ordered InAs₀.₅P₀.₅ in P4̄m2; G₀W₀@r2SCAN (with r2SCAN's spin-orbit coupling added); computed least direct gap by G0W0 with spin-orbit coupling: 0.83 eV; computed excess of the least direct gap over the band gap by G0W0 with spin-orbit coupling: 0.00 eV